{"compound": "Mn in place of Ti at the (011) twin boundary in C54-phase TiSi2", "system": "solute density 0.88 per nm², axis labels chosen so that a < b < c", "method": "LDA", "remark": "the solute's site lies off the boundary plane; the functionals differ on the solute's moment", "magnetic moment of the Mn solute [μB]": 0.00}
{"compound": "Mn at the Σ9 (114)[1-10] symmetric tilt grain boundary in bcc Mo", "system": "substituting for Mo, 2.37 solute atoms per nm²", "method": "r2SCAN", "remark": "the functionals differ on the solute's moment", "magnetic moment of the Mn solute [μB]": 2.38}
{"compound": "Σ3 (111)[1-10] symmetric tilt grain boundary of CsCl-structured NiAl with substitutional Mn on Ni sites", "system": "segregant areal density 1.76 nm^-2", "method": "PBEsol", "magnetic moment of the Mn solute [μB]": 2.23}
{"compound": "Mn impurity at the hcp Ru (10-12)[1-210] symmetric tilt GB", "system": "sitting substitutionally on Ru positions, solute excess counted as 2.92 solute atoms per nm²", "method": "LDA", "remark": "the functionals differ on the solute's moment", "magnetic moment of the Mn solute [μB]": 0.00}
{"compound": "Mn at the Σ27 (115)[1-10] symmetric tilt grain boundary in fcc Cu", "system": "sitting substitutionally on Cu positions, solute excess counted as 3.01 solute atoms per nm²", "method": "LDA", "remark": "may depend on the cell's size", "magnetic moment of the Mn solute [μB]": 3.38}